Computed values

At the LAK level, a sheet of PbSnSe2 (space group R3m) (3 layers) (remark: doubtful) shows a WF of 5.48 eV.
At the r2SCAN meta-GGA level, Ir7Rh2(11-20) surface (space group P-31m) (film thickness 4.7 Å) shows a WF of 5.25 eV.
According to r2SCAN+SOC, ordered Ta3W0.5Mo0.5(100) surface (space group I4/mmm) (film thickness 4.6 Å) has a WF of 4.66 eV.
According to r2SCAN meta-GGA, a (110) film of Y2NiIn (about 7 Å thick (on the ordered crystal's own axes), with Mg for the outermost In) has a WF of 3.39 eV.
According to r2SCAN+SOC, the (11-20) surface of WTiSi2C4 (space group P3m1) (7.9 Å film) has a WF of 4.20 eV.
According to DFT (PBEsol), niobium(II) oxide(110) surface (space group Pm-3m) (film thickness 6.9 Å) has a WF of 3.09 eV.
At the HSEsol level, Zr2Pt2Ga(100) surface (space group C2/c) (film thickness 8.8 Å) shows a WF of 4.01 eV.
At the DFT (PBEsol) level, the (10-11) surface of Ti6WO12 (space group R-3) (11.3 Å film) shows a WF of 4.40 eV.
According to WC, an ultrathin sheet of VSiTe (space group P4/nmm) (3L) has a WF of 4.51 eV.
According to HISS, Zr2CoGe(110) surface (space group P2_1/m) (film thickness 9.0 Å) has a WF of 4.51 eV.
At the HISS level, ZrAuIn(11-20) surface (space group P6_3mc) (film thickness 4.6 Å) shows a WF of 4.48 eV.
According to DFT (PBEsol), the (10-10) surface of La6GaSn2 (space group P-62m) (14.1 Å film) has a WF of 2.73 eV.